Relaxed structures from a DFT study of In on Al's site near the interface of amorphous Al2O3 on bixbyite In2O3(001)

They can include metastable forms and reference structures, such as a clean host or a free molecule. Learned potentials proposed many of the starting structures, and made any amorphous part.

A periodic cell (Al43In49O138, charge -1, net moment 1 μB), relaxed in r2SCAN:
230
Lattice="10.1571 0 0 0 10.1571 0 0 0 26.5713" pbc="T T T"
O 6.569 4.024 0.104
O 1.945 4.505 0.193
O 3.867 9.398 0.326
In 2.638 7.709 0.93
In 0.091 4.928 1.039
In 7.875 2.665 1.146
In 7.59 7.703 1.149
In 0.198 9.78 1.078
In 2.707 2.79 1.192
In 5.303 5.388 1.196
In 5.258 0.521 1.261
O 9.304 1.207 2.087
O 1.183 6.406 2.122
O 6.303 9.062 2.123
O 4.202 3.991 2.213
O 3.988 6.753 2.296
O 1.716 9.123 2.399
O 3.644 1.316 2.523
O 8.755 4.12 2.471
O 6.758 6.286 2.497
O 9.064 8.619 2.457
O 6.492 1.707 2.618
O 1.371 3.614 2.639
In 7.823 0.096 3.325
In 2.651 5.221 3.304
In 0.483 7.734 3.648
In 9.984 2.662 3.671
In 5.502 7.723 3.652
In 4.915 2.658 3.755
In 2.657 0.137 3.974
In 7.792 5.21 4.041
O 4.001 8.711 4.734
O 1.356 1.699 4.817
O 6.446 3.666 4.812
O 9.104 6.793 4.786
O 6.785 9.171 4.837
O 8.746 1.258 4.856
O 3.66 4.131 4.892
O 1.735 6.342 4.869
O 9.22 4.021 5.245
O 6.324 6.428 5.219
O 1.25 9.101 5.196
O 4.096 1.324 5.261
In 0.163 0.493 6.212
In 2.693 2.703 6.215
In 7.786 2.693 6.217
In 5.228 4.896 6.227
In 0.164 5.576 6.215
In 2.681 7.775 6.205
In 7.761 7.772 6.196
In 5.237 9.964 6.189
O 6.341 1.366 7.167
O 1.283 4.052 7.207
O 4.115 6.444 7.188
O 9.192 9.119 7.158
O 6.814 4.132 7.547
O 8.75 6.366 7.538
O 3.654 9.213 7.531
O 1.729 1.285 7.572
O 9.13 1.733 7.631
O 1.357 6.818 7.641
O 6.426 8.758 7.607
O 4.035 3.666 7.663
In 7.765 0.174 8.382
In 2.705 5.252 8.429
In 4.881 7.808 8.733
In 9.977 7.803 8.737
In 0.516 2.711 8.753
In 5.593 2.721 8.762
In 2.709 0.194 9.092
In 7.791 5.26 9.075
O 6.444 6.846 9.808
O 6.822 1.306 9.927
O 4.035 1.775 9.942
O 9.146 3.692 9.852
O 1.355 8.788 9.873
O 8.752 9.241 9.918
O 1.748 4.145 9.996
O 3.659 6.401 9.966
O 6.387 4.081 10.308
O 9.229 6.459 10.312
O 4.12 9.184 10.308
O 1.282 1.397 10.355
In 7.766 7.814 11.24
In 5.224 0.574 11.303
In 7.827 2.736 11.259
In 0.189 4.918 11.282
In 5.28 5.643 11.262
In 2.703 7.86 11.279
In 0.148 10.026 11.279
In 2.696 2.715 11.364
O 4.157 4.098 12.215
O 6.332 9.178 12.188
O 1.271 6.477 12.322
O 9.236 1.415 12.372
O 6.46 1.829 12.614
O 8.834 4.144 12.615
O 6.835 6.392 12.562
O 9.123 8.799 12.621
O 4.055 6.943 12.686
O 1.707 9.238 12.661
O 1.427 3.704 12.817
O 3.64 1.376 12.875
In 7.744 0.183 13.398
In 2.762 5.357 13.404
In 4.98 2.833 13.801
In 0.433 7.787 13.784
In 5.543 7.91 13.826
In 10.024 2.773 13.937
In 7.969 5.359 14.091
In 2.54 0.131 14.288
O 6.791 3.65 14.892
O 4.013 4.54 14.889
O 9 7.011 14.861
O 6.993 9.091 14.862
O 4.177 9.147 14.973
O 1.036 1.432 15.122
O 8.668 1.177 15.204
O 5.747 1.421 15.242
O 6.448 6.531 15.225
O 2.037 6.28 15.261
O 9.343 4.167 15.385
O 1.115 8.93 15.46
Al 7.268 2.116 15.75
Al 7.862 7.978 15.869
Al 10.07 0.164 16.103
Al 4.747 0.265 16.061
In 5.825 4.923 16.262
Al 2.975 4.95 16.335
O 3.271 1.177 16.354
O 1.563 3.883 16.485
Al 1.653 7.367 16.652
Al 1.836 2.094 16.799
Al 10.145 4.787 16.814
O 9.063 9.009 16.87
O 4.346 3.921 17.211
O 0.153 6.51 17.29
O 6.999 7.666 17.413
O 7.294 2.154 17.534
O 7.64 4.947 17.456
O 5.614 10.025 17.51
O 0.53 1.073 17.561
O 3.043 6.264 17.584
O 1.39 8.561 18.009
Al 9.783 8.134 18.319
O 9.776 3.942 18.445
Al 8.002 3.506 18.472
Al 7.445 6.355 18.454
Al 5.817 8.495 18.454
O 2.297 2.727 18.601
Al 6.501 0.901 18.692
Al 4.007 3.138 18.699
O 4.161 8.223 18.956
O 5.861 6.402 19.195
Al 0.692 0.696 19.3
Al 3.802 6.399 19.305
Al 2.537 8.726 19.306
O 4.944 1.775 19.421
Al 1.026 3.555 19.547
O 8.743 6.997 19.473
O 6.764 9.445 19.583
O 9.672 9.514 19.623
O 6.829 3.885 19.712
O 2.378 0.238 19.816
O 4.128 4.538 19.756
O 7.667 1.459 20.016
O 2.182 7.21 20.118
O 0.221 2.135 20.265
Al 5.86 5.243 20.616
O 1.762 4.685 20.685
Al 8.168 9.857 20.663
Al 3.911 0.954 20.809
Al 6.46 2.542 20.934
O 4.377 6.342 21.207
Al 8.473 6.824 21.271
Al 3.592 4.184 21.529
Al 1.524 6.295 21.462
O 3.069 2.391 21.553
Al 9.284 2.259 21.692
O 7.232 5.695 21.669
O 5.538 1.18 21.759
O 5.408 3.902 21.809
O 7.801 8.397 21.808
O 3.712 9.46 21.79
O 9.969 6.157 21.969
O 9.092 0.521 22.061
O 7.756 2.972 22.09
Al 3.98 7.701 22.236
O 0.19 3.369 22.617
O 2.33 7.284 22.755
O 1.435 0.904 22.948
Al 1.876 2.773 22.947
Al 6.878 4.203 23.096
O 2.789 4.436 23.099
Al 2.889 10.115 23.205
Al 10.112 0.02 23.415
Al 9.917 4.962 23.386
Al 6.893 8.29 23.378
Al 5.687 1.156 23.506
O 5.179 7.745 23.542
O 0.078 8.511 23.928
O 6.857 10.003 24.019
O 4.056 0.889 24.123
O 8.385 4.665 24.131
O 6.078 5.381 24.143
O 6.137 2.706 24.168
O 7.922 7.343 24.42
O 0.858 5.811 24.499
Al 1.719 7.61 24.499
O 2.482 9.262 24.631
O 1.694 2.966 24.712
O 9.46 0.998 24.797
Al 4.828 6.343 24.917
Al 2.41 4.76 25.038
Al 7.455 5.755 25.27
O 3.12 6.739 25.34
Al 7.893 0.322 25.407
Al 9.417 7.737 25.392
Al 0.446 2.157 25.626
Al 5.321 3.206 25.647
O 4.203 4.575 25.562
Al 3.198 0.402 25.755
O 6.032 6.729 26.277
O 0.862 8.002 26.288
O 8.587 9.11 26.309
O 4.223 1.941 26.433
O 6.906 1.176 26.516
O 8.782 6.303 26.517
O 1.569 1.06 26.559
O 9.573 3.175 26.556

A periodic cell (Al43In49O138), relaxed in r2SCAN:
230
Lattice="10.1571 0 0 0 10.1571 0 0 0 26.5713" pbc="T T T"
O 1.58 1.039 0.003
O 6.583 3.99 0.108
O 1.978 4.513 0.203
O 3.873 9.38 0.328
In 2.642 7.695 0.925
In 0.102 4.917 1.023
In 7.888 2.648 1.143
In 7.596 7.676 1.134
In 0.204 9.764 1.077
In 2.714 2.772 1.186
In 5.29 5.365 1.15
In 5.263 0.502 1.26
O 9.306 1.188 2.091
O 1.18 6.388 2.124
O 6.308 9.038 2.116
O 4.206 3.977 2.214
O 3.988 6.732 2.283
O 1.714 9.101 2.409
O 3.645 1.293 2.527
O 8.762 4.105 2.471
O 6.748 6.262 2.479
O 9.062 8.599 2.458
O 6.493 1.684 2.622
O 1.373 3.588 2.637
In 7.82 0.073 3.32
In 2.648 5.199 3.292
In 0.476 7.712 3.646
In 5.497 7.699 3.634
In 9.979 2.645 3.669
In 4.906 2.635 3.751
In 2.649 0.116 3.975
In 7.776 5.187 4.029
O 3.994 8.68 4.732
O 1.341 1.673 4.819
O 6.433 3.643 4.811
O 9.09 6.772 4.785
O 6.773 9.148 4.833
O 8.736 1.238 4.856
O 3.645 4.105 4.889
O 1.725 6.316 4.865
O 9.199 3.999 5.245
O 6.306 6.403 5.209
O 1.239 9.078 5.201
O 4.082 1.298 5.263
In 0.143 0.469 6.215
In 2.674 2.678 6.214
In 7.769 2.668 6.217
In 5.208 4.872 6.222
In 0.143 5.554 6.21
In 2.664 7.747 6.204
In 7.74 7.749 6.191
In 5.219 9.932 6.187
O 6.323 1.337 7.164
O 1.258 4.024 7.197
O 4.093 6.417 7.186
O 9.165 9.096 7.157
O 6.788 4.104 7.542
O 8.717 6.338 7.535
O 3.63 9.187 7.529
O 1.705 1.262 7.571
O 9.106 1.705 7.634
O 1.324 6.793 7.633
O 6.399 8.726 7.607
O 4.011 3.641 7.656
In 7.734 0.149 8.394
In 2.673 5.224 8.425
In 4.85 7.788 8.745
In 9.936 7.77 8.739
In 0.488 2.686 8.76
In 5.561 2.689 8.76
In 2.677 0.165 9.096
In 7.748 5.24 9.076
O 9.099 3.662 9.848
O 6.403 6.823 9.831
O 6.777 1.281 9.932
O 4 1.746 9.93
O 3.62 6.38 9.949
O 1.317 8.754 9.858
O 8.712 9.199 9.916
O 1.702 4.118 9.98
O 6.339 4.067 10.287
O 9.175 6.429 10.312
O 4.08 9.164 10.313
O 1.251 1.357 10.352
In 5.169 0.569 11.341
In 7.762 2.728 11.262
In 0.121 4.876 11.287
In 5.226 5.609 11.272
In 2.662 7.827 11.274
In 7.723 7.782 11.27
In 0.109 9.98 11.278
In 2.671 2.685 11.36
O 4.113 4.06 12.192
O 6.288 9.159 12.186
O 9.173 1.372 12.315
O 1.218 6.438 12.293
O 6.407 1.853 12.638
O 8.743 4.13 12.629
O 6.767 6.358 12.61
O 9.08 8.768 12.63
O 1.665 9.19 12.648
O 3.998 6.902 12.671
O 1.348 3.656 12.758
O 3.616 1.352 12.881
In 7.674 0.177 13.402
In 2.689 5.311 13.381
In 0.379 7.718 13.786
In 5.511 7.831 13.828
In 9.986 2.679 13.863
In 4.931 2.852 13.901
In 7.83 5.276 14.177
In 2.546 0.046 14.273
O 3.863 4.458 14.837
O 6.955 9.054 14.846
O 8.924 6.948 14.861
O 4.174 9.082 14.925
O 8.655 1.188 15.136
O 1.065 1.373 15.081
O 6.641 3.728 15.087
O 5.774 1.362 15.227
O 1.889 6.211 15.24
O 9.273 3.962 15.349
O 6.348 6.546 15.35
O 1.043 8.874 15.447
Al 7.255 2.156 15.75
Al 7.835 7.973 15.86
Al 4.823 0.144 16.039
Al 10.07 0.189 16.03
Al 2.95 4.879 16.302
O 3.329 1.056 16.375
O 1.581 3.742 16.451
Al 10.142 4.474 16.747
Al 1.484 7.226 16.675
Al 1.9 1.986 16.764
In 5.894 5.142 16.758
O 9.026 9.123 16.849
O 4.317 3.897 17.194
O 10.13 6.219 17.2
O 5.75 9.774 17.423
O 0.567 1.03 17.539
O 7.314 2.023 17.518
O 7.827 4.787 17.516
O 7.373 7.459 17.507
O 2.865 6.187 17.566
O 1.266 8.451 18.012
Al 8.543 6.268 18.064
Al 5.939 8.197 18.443
Al 9.691 8.611 18.429
Al 8.013 3.312 18.54
O 9.816 3.818 18.477
Al 6.486 0.743 18.634
O 2.28 2.646 18.635
Al 4.013 3.07 18.682
O 5.609 6.257 18.757
O 4.166 8.23 18.851
Al 3.773 6.395 19.221
Al 2.542 8.705 19.211
Al 0.811 0.872 19.32
O 4.907 1.634 19.334
O 9.087 7.189 19.471
O 6.849 9.32 19.549
Al 1.079 3.586 19.587
O 6.701 3.78 19.595
O 9.697 9.798 19.702
O 2.402 0.199 19.788
O 4.086 4.461 19.765
O 7.623 1.444 19.963
O 2.223 7.224 20.098
O 0.272 2.205 20.358
Al 5.875 5.25 20.385
O 1.775 4.706 20.73
Al 8.146 9.94 20.71
Al 3.934 0.904 20.772
Al 6.469 2.543 20.904
O 4.502 6.42 21.05
Al 8.543 6.907 21.185
O 7.278 5.783 21.312
Al 1.53 6.334 21.428
Al 3.65 4.132 21.536
O 3.106 2.35 21.555
O 5.576 1.179 21.736
Al 9.348 2.308 21.78
O 5.466 3.94 21.775
O 7.867 8.448 21.819
O 3.747 9.463 21.778
O 7.793 3.029 22.018
O 9.984 6.193 21.97
O 9.064 0.587 22.124
Al 4.036 7.691 22.15
O 0.246 3.391 22.701
O 2.398 7.252 22.726
O 1.451 0.896 22.957
Al 1.936 2.759 22.982
Al 6.851 4.146 23.093
O 2.887 4.384 23.128
Al 2.912 10.1 23.19
Al 10.125 0.019 23.423
Al 9.934 5.001 23.375
Al 6.919 8.296 23.356
Al 5.695 1.137 23.488
O 5.205 7.744 23.498
O 0.116 8.505 23.921
O 6.866 9.999 24.021
O 4.07 0.886 24.116
O 8.383 4.677 24.078
O 6.098 5.398 24.08
O 6.151 2.695 24.151
O 7.951 7.353 24.4
O 0.897 5.81 24.49
Al 1.76 7.591 24.468
O 2.513 9.243 24.618
O 9.479 0.984 24.82
O 1.759 2.938 24.751
Al 4.854 6.354 24.875
Al 2.457 4.747 25.043
Al 7.474 5.772 25.222
O 3.15 6.722 25.328
Al 7.903 0.309 25.409
Al 9.447 7.736 25.384
Al 0.472 2.145 25.63
O 4.255 4.57 25.584
Al 3.208 0.383 25.748
Al 5.343 3.169 25.655
O 6.06 6.714 26.246
O 0.881 8.003 26.293
O 8.598 9.095 26.311
O 4.233 1.919 26.436
O 6.911 1.166 26.512
O 8.801 6.292 26.493
O 9.594 3.165 26.554

A periodic cell (Al43In49O138), relaxed in r2SCAN:
230
Lattice="10.1571 0 0 0 10.1571 0 0 0 26.5713" pbc="T T T"
O 1.565 1.065 -0.002
O 6.559 4.015 0.124
O 1.946 4.517 0.203
O 3.861 9.405 0.337
In 2.638 7.711 0.923
In 0.084 4.936 1.028
In 7.872 2.666 1.146
In 7.58 7.707 1.143
In 0.195 9.781 1.074
In 2.701 2.793 1.187
In 5.29 5.388 1.185
In 5.256 0.527 1.26
O 9.303 1.207 2.097
O 1.176 6.406 2.127
O 6.298 9.065 2.129
O 4.192 3.998 2.222
O 3.981 6.757 2.302
O 1.71 9.125 2.408
O 3.641 1.32 2.531
O 8.753 4.122 2.477
O 6.749 6.289 2.499
O 9.057 8.621 2.464
O 6.488 1.707 2.63
O 1.371 3.61 2.647
In 7.819 0.097 3.321
In 2.643 5.221 3.297
In 0.479 7.737 3.643
In 5.498 7.724 3.645
In 9.979 2.664 3.667
In 4.908 2.662 3.752
In 2.652 0.14 3.972
In 7.786 5.213 4.036
O 4.001 8.712 4.737
O 1.349 1.701 4.822
O 6.439 3.669 4.814
O 9.101 6.796 4.789
O 6.783 9.173 4.84
O 8.741 1.261 4.859
O 3.654 4.135 4.896
O 1.732 6.345 4.87
O 9.212 4.025 5.249
O 6.319 6.431 5.222
O 1.248 9.103 5.201
O 4.09 1.325 5.266
In 0.158 0.498 6.21
In 2.689 2.706 6.213
In 7.782 2.696 6.214
In 5.223 4.897 6.224
In 0.159 5.581 6.211
In 2.677 7.777 6.201
In 7.756 7.775 6.193
In 5.234 9.964 6.185
O 6.338 1.368 7.162
O 1.279 4.056 7.203
O 4.109 6.446 7.185
O 9.187 9.123 7.154
O 6.811 4.135 7.545
O 8.744 6.37 7.536
O 3.649 9.214 7.529
O 1.725 1.29 7.572
O 9.127 1.736 7.63
O 1.35 6.821 7.638
O 6.42 8.761 7.605
O 4.032 3.669 7.662
In 7.76 0.177 8.38
In 2.7 5.256 8.424
In 4.875 7.811 8.732
In 9.97 7.806 8.735
In 0.512 2.714 8.752
In 5.59 2.724 8.76
In 2.705 0.197 9.091
In 7.785 5.264 9.074
O 9.141 3.695 9.846
O 6.439 6.851 9.802
O 6.817 1.311 9.918
O 4.031 1.777 9.932
O 1.351 8.791 9.864
O 8.749 9.242 9.909
O 1.741 4.148 9.986
O 3.653 6.407 9.956
O 1.279 1.398 10.349
O 6.381 4.087 10.3
O 9.225 6.46 10.305
O 4.114 9.189 10.302
In 7.764 7.819 11.241
In 5.217 0.58 11.305
In 7.821 2.742 11.258
In 0.183 4.919 11.282
In 5.275 5.648 11.262
In 2.699 7.864 11.278
In 0.146 10.028 11.281
In 2.693 2.719 11.361
O 4.15 4.101 12.202
O 6.329 9.184 12.178
O 1.269 6.481 12.309
O 9.228 1.419 12.358
O 6.451 1.836 12.603
O 8.825 4.149 12.606
O 6.834 6.394 12.55
O 9.124 8.802 12.612
O 4.054 6.945 12.673
O 1.708 9.242 12.651
O 1.415 3.708 12.8
O 3.636 1.38 12.86
In 7.739 0.189 13.396
In 2.756 5.36 13.401
In 4.972 2.837 13.804
In 0.435 7.787 13.786
In 5.54 7.91 13.824
In 10.016 2.777 13.936
In 7.96 5.36 14.093
In 2.537 0.136 14.29
O 8.993 7.016 14.845
O 6.781 3.653 14.887
O 4.002 4.533 14.878
O 6.994 9.089 14.851
O 4.178 9.151 14.956
O 1.031 1.439 15.108
O 8.664 1.186 15.189
O 5.748 1.416 15.226
O 2.034 6.29 15.245
O 6.436 6.526 15.213
O 9.338 4.175 15.373
O 1.114 8.939 15.448
Al 7.262 2.119 15.747
Al 7.868 7.987 15.867
Al 10.072 0.171 16.099
Al 4.747 0.264 16.054
O 3.267 1.179 16.329
Al 2.971 4.948 16.329
In 5.826 4.927 16.272
O 1.556 3.886 16.471
Al 1.654 7.362 16.653
Al 1.837 2.101 16.796
Al 10.136 4.788 16.812
O 9.064 9.017 16.861
O 4.342 3.921 17.203
O 0.147 6.513 17.277
O 7.003 7.664 17.403
O 7.288 2.159 17.527
O 7.645 4.946 17.451
O 5.613 10.024 17.502
O 0.532 1.079 17.554
O 3.037 6.264 17.573
O 1.389 8.564 17.999
Al 9.782 8.143 18.316
O 9.777 3.944 18.442
Al 8.002 3.503 18.475
Al 7.452 6.356 18.451
Al 5.819 8.492 18.451
O 2.297 2.736 18.593
Al 6.495 0.903 18.689
Al 4.008 3.146 18.7
O 4.158 8.224 18.945
O 5.866 6.411 19.189
Al 0.691 0.706 19.297
Al 3.797 6.405 19.302
Al 2.536 8.733 19.298
O 4.94 1.778 19.415
Al 1.028 3.563 19.547
O 8.748 7.002 19.47
O 6.765 9.449 19.577
O 9.672 9.523 19.616
O 6.827 3.895 19.709
O 2.378 0.245 19.811
O 4.127 4.547 19.753
O 7.665 1.468 20.008
O 2.181 7.218 20.111
O 0.222 2.143 20.265
Al 5.86 5.254 20.614
O 1.765 4.692 20.69
Al 8.168 9.866 20.658
Al 3.91 0.961 20.807
Al 6.462 2.55 20.933
O 4.378 6.352 21.201
Al 8.474 6.831 21.269
Al 3.592 4.19 21.532
Al 1.522 6.305 21.456
O 3.068 2.397 21.555
Al 9.289 2.268 21.696
O 7.231 5.704 21.672
O 5.539 1.188 21.757
O 5.409 3.911 21.809
O 7.802 8.405 21.806
O 3.712 9.467 21.792
O 9.97 6.166 21.97
O 9.093 0.528 22.059
O 7.758 2.98 22.09
Al 3.982 7.708 22.232
O 0.195 3.376 22.625
O 2.333 7.286 22.755
O 1.436 0.911 22.958
Al 1.88 2.778 22.955
Al 6.879 4.213 23.093
O 2.798 4.436 23.112
Al 2.89 10.122 23.207
Al 10.11 0.026 23.414
Al 9.921 4.971 23.385
Al 6.893 8.299 23.373
Al 5.686 1.164 23.504
O 5.178 7.748 23.544
O 0.082 8.517 23.934
O 6.854 10.009 24.021
O 4.056 0.897 24.129
O 8.388 4.677 24.132
O 6.138 2.712 24.173
O 6.077 5.383 24.152
O 7.921 7.357 24.424
O 0.86 5.82 24.507
Al 1.721 7.615 24.493
O 2.485 9.266 24.634
O 1.696 2.972 24.723
O 9.457 0.999 24.802
Al 4.829 6.359 24.916
Al 2.41 4.763 25.042
Al 7.459 5.77 25.261
Al 7.889 0.324 25.407
O 3.121 6.752 25.353
Al 9.42 7.746 25.393
Al 0.442 2.159 25.626
Al 5.319 3.212 25.647
O 4.204 4.588 25.582
Al 3.196 0.405 25.755
O 6.034 6.738 26.284
O 0.858 8.016 26.303
O 8.585 9.114 26.317
O 4.22 1.946 26.441
O 6.908 1.17 26.529
O 8.781 6.309 26.52
O 9.573 3.175 26.565

A periodic cell (Al43In49O138), relaxed in r2SCAN:
230
Lattice="10.1571 0 0 0 10.1571 0 0 0 26.5713" pbc="T T T"
O 9.596 3.13 0.012
O 6.575 3.972 0.156
O 1.966 4.506 0.195
O 3.869 9.366 0.345
In 2.637 7.686 0.922
In 0.101 4.905 1.028
In 7.586 7.683 1.136
In 0.201 9.76 1.076
In 7.886 2.635 1.161
In 2.712 2.778 1.176
In 5.294 5.364 1.178
In 5.256 0.506 1.268
O 9.313 1.186 2.114
O 1.169 6.39 2.134
O 6.302 9.047 2.125
O 4.187 3.989 2.225
O 3.978 6.741 2.297
O 1.708 9.109 2.413
O 3.635 1.308 2.53
O 8.751 4.114 2.483
O 6.74 6.282 2.498
O 9.05 8.608 2.464
O 6.481 1.693 2.643
O 1.369 3.597 2.636
In 7.817 0.089 3.323
In 2.631 5.217 3.295
In 0.468 7.733 3.642
In 5.477 7.729 3.634
In 9.966 2.674 3.67
In 4.898 2.66 3.752
In 2.625 0.151 3.97
In 7.772 5.222 4.032
O 3.978 8.724 4.733
O 1.327 1.717 4.826
O 6.413 3.693 4.811
O 9.075 6.815 4.795
O 6.754 9.192 4.836
O 8.714 1.282 4.863
O 3.633 4.149 4.895
O 1.713 6.354 4.876
O 6.293 6.451 5.218
O 1.215 9.124 5.2
O 4.054 1.347 5.266
O 9.192 4.046 5.255
In 0.125 0.524 6.21
In 2.656 2.736 6.21
In 7.749 2.728 6.209
In 5.188 4.929 6.216
In 0.124 5.616 6.216
In 2.64 7.805 6.198
In 7.72 7.803 6.188
In 5.198 9.987 6.172
O 6.289 1.409 7.149
O 9.14 9.161 7.147
O 1.248 4.098 7.204
O 4.072 6.481 7.189
O 6.771 4.175 7.544
O 8.702 6.411 7.545
O 3.597 9.26 7.524
O 1.675 1.34 7.571
O 9.084 1.777 7.632
O 1.305 6.865 7.645
O 6.373 8.794 7.599
O 3.987 3.713 7.659
In 7.699 0.231 8.36
In 2.66 5.304 8.427
In 0.455 2.782 8.742
In 4.814 7.867 8.724
In 9.916 7.857 8.737
In 5.541 2.773 8.75
In 2.648 0.259 9.085
In 7.718 5.331 9.076
O 9.076 3.766 9.837
O 6.366 6.915 9.811
O 6.756 1.373 9.908
O 3.96 1.855 9.935
O 1.279 8.869 9.858
O 8.674 9.306 9.883
O 1.681 4.224 9.993
O 3.596 6.47 9.969
O 1.216 1.488 10.34
O 6.3 4.163 10.293
O 9.144 6.546 10.328
O 4.056 9.258 10.292
In 0.034 -0.001 11.232
In 7.641 7.922 11.229
In 5.141 0.665 11.303
In 7.741 2.828 11.254
In 0.1 4.987 11.277
In 5.211 5.713 11.284
In 2.647 7.947 11.268
In 2.632 2.806 11.368
O 6.216 9.274 12.214
O 4.093 4.184 12.273
O 1.214 6.551 12.296
O 9.128 1.515 12.361
O 6.347 1.948 12.572
O 8.725 4.253 12.6
O 6.751 6.49 12.582
O 8.96 8.964 12.551
O 1.619 9.352 12.596
O 3.964 7.005 12.701
O 1.335 3.804 12.794
O 3.556 1.474 12.861
In 2.686 5.426 13.406
In 7.574 0.336 13.46
In 0.254 7.929 13.56
In 4.896 2.895 13.871
In 9.914 2.867 13.92
In 5.478 7.954 13.858
In 7.827 5.392 14.15
In 2.459 0.242 14.268
O 8.999 7.074 14.828
O 6.626 3.748 14.926
O 6.978 9.088 14.86
O 4.102 9.215 14.924
O 3.753 4.518 15.018
O 5.776 1.369 15.128
O 0.953 1.585 15.112
O 8.554 1.31 15.201
O 9.25 4.239 15.349
O 1.929 6.526 15.339
O 6.333 6.532 15.268
O 0.853 9.128 15.26
Al 7.12 2.253 15.85
Al 7.87 8.02 15.875
Al 4.716 0.315 16.022
Al 9.93 0.354 16.081
O 3.218 1.237 16.205
Al 2.654 5.182 16.268
Al 1.01 7.67 16.328
In 5.54 5.042 16.416
O 1.393 4.01 16.555
Al 1.816 2.192 16.768
Al 9.851 4.799 16.913
O 9.08 9.052 16.873
O 5.133 3.255 17.226
O 10.086 6.562 17.268
O 7.064 7.624 17.418
O 0.555 1.102 17.55
O 7.848 4.892 17.479
O 3.686 5.755 17.542
O 5.618 10.057 17.462
O 7.497 2.035 17.586
O 1.351 8.5 17.879
Al 9.719 8.156 18.391
Al 5.862 8.522 18.361
O 2.434 2.745 18.5
Al 8.064 3.43 18.541
Al 7.538 6.303 18.45
Al 4.196 3.045 18.632
O 9.827 3.898 18.556
Al 6.561 0.886 18.696
O 4.228 8.085 18.787
Al 2.591 8.59 19.116
O 5.973 6.248 19.19
Al 0.771 0.632 19.273
Al 4.019 6.265 19.277
O 5.017 1.659 19.486
Al 1.145 3.482 19.532
O 8.766 6.998 19.52
O 6.819 9.405 19.528
O 9.715 9.493 19.632
O 2.455 0.097 19.708
O 6.917 3.79 19.78
O 4.255 4.4 19.773
O 2.261 7.072 19.948
O 7.736 1.39 20.075
O 0.354 2.053 20.269
Al 5.954 5.136 20.643
O 1.875 4.594 20.695
Al 8.196 9.817 20.682
Al 3.981 0.855 20.804
Al 6.518 2.452 20.993
O 4.476 6.311 21.157
Al 8.511 6.78 21.303
Al 1.591 6.239 21.356
Al 3.655 4.055 21.522
O 3.117 2.274 21.559
Al 9.348 2.195 21.665
O 7.299 5.627 21.716
O 5.603 1.091 21.808
O 7.815 8.358 21.813
O 3.759 9.402 21.785
O 5.474 3.825 21.859
O 10.041 6.107 21.922
O 9.155 0.458 22.067
O 7.823 2.89 22.143
Al 4.041 7.64 22.204
O 0.25 3.319 22.595
O 2.375 7.218 22.67
O 1.479 0.856 22.987
Al 1.925 2.71 22.963
Al 6.945 4.136 23.125
O 2.885 4.33 23.116
Al 2.94 10.068 23.198
Al 9.979 4.915 23.349
Al 6.922 8.253 23.387
Al 10.153 10.131 23.43
Al 5.722 1.105 23.547
O 5.219 7.677 23.534
O 0.124 8.457 23.926
O 4.083 0.846 24.147
O 8.458 4.634 24.14
O 6.88 9.947 24.056
O 6.191 2.646 24.217
O 6.13 5.311 24.177
O 7.966 7.312 24.422
Al 1.762 7.543 24.432
O 0.91 5.776 24.468
O 2.531 9.188 24.611
O 1.706 2.941 24.729
O 9.483 0.95 24.811
Al 4.871 6.301 24.905
Al 2.451 4.725 25.029
Al 7.514 5.73 25.258
O 3.154 6.684 25.295
Al 7.917 0.285 25.424
Al 9.464 7.704 25.397
Al 0.456 2.123 25.625
O 4.239 4.545 25.608
Al 5.35 3.17 25.667
Al 3.205 0.35 25.751
O 6.065 6.705 26.279
O 0.89 7.98 26.303
O 8.618 9.07 26.319
O 4.236 1.908 26.448
O 8.813 6.274 26.527
O 1.58 1.02 26.559
O 6.938 1.118 26.557
